Task: estimate the PBEsol on HSE06 geometries result for Tc incorporated on the Ga sublattice in wurtzite GaN (P63mc, hexagonal) (charge +1, spin 1/2, about Cs symmetry, nucleus: Ga with 4 N at 1.93 to 1.99 Å, 3.21 Å from the atom with the most spin, mean of 2 alike) (remark: the isotropic part lacks core polarization).
Answer: A_iso(⁶⁹Ga) 90.7 MHz and axial hyperfine coupling constant b of ⁶⁹Ga (with A∥ = a + 2b) 6.10 MHz

Q: What does r2SCAN on HSE06 geometries give for the Zn_Ga–Zr_Ga center in monoclinic Ga2O3 (charge +1, spin 1/2, on the Ga site with 4 O at a mean 1.84 Å and the Ga site with 6 O at a mean 2.00 Å, about C1 symmetry, nucleus: Ga with 6 O at 1.92 to 2.06 Å, 2.02 Å from the atom with the most spin) (remark: the isotropic part lacks core polarization; in a test radical the isotropic part was over 25% off the all-electron value)?
A: The A_iso(⁶⁹Ga) is -49.6 MHz and the axial hyperfine coupling constant b of ⁶⁹Ga (with A∥ = a + 2b) is -0.34 MHz.

Task: estimate the r2SCAN on HSE06 geometries result for Ga on Al's site next to Mg on Al's site in wurtzite AlN (P63mc) (charge 0, spin 1/2, about Cs symmetry, nucleus: Ga with 4 N at 1.92 to 1.96 Å, part of the defect, 1.96 Å from the atom with the most spin) (remark: the isotropic part lacks core polarization; in a test radical the isotropic part was over 25% off the all-electron value).
Answer: A_iso(⁶⁹Ga) -89.7 MHz and axial hyperfine coupling constant b of ⁶⁹Ga (with A∥ = a + 2b) 2.91 MHz

Q: What does PBEsol on HSE06 geometries give for the Ga_As–H_i center in cubic GaAs (charge 0, spin 1/2, about Cs symmetry, nucleus: Ga with 4 As at 2.45 to 2.46 Å, 6.08 Å from the atom with the most spin) (remark: the isotropic part lacks core polarization)?
A: The A_iso(⁶⁹Ga) is 32.2 MHz and the axial hyperfine coupling constant b of ⁶⁹Ga (with A∥ = a + 2b) is 6.57 MHz.